DFT results

Cd4SSeTe2 (Pmm2, No. 25) was studied in DFT-PBEsol, where its bulk modulus B0 equals 48 GPa.

Within DFT-PBE, Sb2STe2 (P21/m, No. 11) is found to have a bulk modulus B0 of 12 GPa.

Within DFT-PBE, TiCoNiSi6 (P3m1, No. 156) is found to have a bulk modulus B0 of 143 GPa.

GaAlIn3Sb5 (Cm, No. 8) was studied in PET-OMAD-S (machine-learned potential), where its bulk modulus B0 equals 46 GPa.